Calculated properties

compound; space group; theory; result
MgMn4Se2Te3; I-4m2; HISS; largest atomic spin magnetic moment 4.740 Bohr magnetons
WTi2Pt; P4/mmm; rev-vdW-DF2; V/N 16 Å3/atom
V2NbC2; C2/c, #15; GGA-PBEsol; "D(E) averaged from about 0.2 eV below to about 0.2 eV above EF 0.548 states/eV per atom; polycrystalline shear modulus in the Voigt-Reuss-Hill approximation 134.2 GPa; VRH-averaged elastic modulus E 338.0 GPa; Poisson's ratio from the Hill-averaged bulk and shear moduli 0.259; longitudinal acoustic velocity (polycrystalline average) 7.894 km s⁻¹; polycrystalline shear wave velocity 4.503 km s⁻¹"
HfNiGa; I4mm; r²SCAN+rVV10; formation enthalpy -0.4 eV per atom